DFT results

Q: What does HSE06 on r2SCAN geometries give for an O atom (neighbours Zn at 1.87 Å (which has 4 O), Zn at 1.92 Å (4 O), Zn at 1.94 Å (4 O), Zn at 2.14 Å (5 O); 2.47 Å from the defect) at interstitial H (charge -1; as H on metal; nearest metals Zn at 1.7 Å, Zn at 1.7 Å, Zn at 2.6 Å, Zn at 2.8 Å and Zn at 3.3 Å) in InGaZnO$_{4}$ in the amorphous phase (remark: such values missed their lab check; a learned potential made the glass; usually not the lowest form at this charge; includes a lasting rearrangement of the glass)?
A: The ¹⁷O quadrupolar coupling constant C_Q is 2.94 MHz and the asymmetry parameter of the nuclear quadrupole interaction is 0.23.